Simulation summary

AgGaInLa in F-43m, Cd<sub>In</sub> defect, 25% Cd by DFT (r2SCAN) (remark: doubtful) → net magnetic moment of the simulation cell (spin only) 0.391 μ_B, maximum local spin moment 0.022 μ_B
CaLi<sub>4</sub>Sb<sub>2</sub> in R-3m, Mn<sub>Li</sub> defect (11-fold site), 1 in 28 by DFT (r2SCAN) (remark: doubtful: the moment doesn't fit the electron count, so bands are partly filled on this k-mesh) → net magnetic moment of the simulation cell (spin only) 4.75 μ_B, maximum local spin moment 4.380 μ_B
Ba<sub>2</sub>CaSe<sub>4</sub>Sn in P2/m, As<sub>Se</sub> defect (next to 3 Ba, 1 Ca and 2 Sn), 1 in 16 by r2SCAN+D3(BJ) → net magnetic moment of the simulation cell (spin only) 1 μ_B, maximum local spin moment 0.185 μ_B
La3YO6 in P-6m2, neutral O vacancy, 30-atom cell by DFT (PBEsol) (remark: doubtful: the moment doesn't fit the electron count, so bands are partly filled on this k-mesh) → net magnetic moment of the simulation cell (spin only) 0.936 μ_B, maximum local spin moment 0.043 μ_B